Q: What does rev-vdW-DF2//r2SCAN+rVV10 give for the reaction PH3(g) → PH2* + H* (dissociative adsorption) at the two atoms of one dimer (bare Si and bare Si) on clean strained-Si (001) surface (2×1, +3.0% in-plane strain) (2.51 nm² surface cell) (remark: not checked against measurements)?
A: The adsorption energy before reaction (negative if bound) is -1.13 eV and the reaction energy (from the separated reactants to the product) is -2.21 eV.

Task: estimate the r2SCAN+rVV10 result for the etch step (*O)3Si(CH3) + H2O(g) → (*O)3Si(OH) + CH4(g) (H2O replacing CH3) on amorphous SiO2 slab with 4.1 Si-bound CH3 groups per nm² of surface (Si site with initial Si-O bond lengths of 1.61, 1.64 and 1.66 Å and Si-C of 1.84 Å, cleavage of the 1.84 Å bond, 1.45 nm² surface cell) (remark: not checked against measurements; one patch of a glass that a learned potential made; one site of one small amorphous model).
Answer: adsorption energy before reaction (negative if bound) -0.39 eV